Computed values

Q: What does r2SCAN+rVV10 give for tetragonal P42/nmc ZrO2 with Ca substituting 3.12% of the cation sites and charge-compensating vacancies on 1.56% of the O sites (polar-phase (111) in-plane lattice, ε∥ = +2%, this phase in its lowest-energy epitaxial orientation, single quasirandom Zr31CaO63 supercell) (remark: the tetragonal cell is distorted, and is tetragonal only on average)?
A: The effective coordination number (ECN) of Ca is 6.4, the average first-shell bond length of Ca is 2.328 Å, the effective coordination number (ECN) of Zr is 6.4, the average first-shell bond length of Zr is 2.147 Å, the effective coordination number (ECN) of O is 3.2 and the average first-shell bond length of O is 2.151 Å.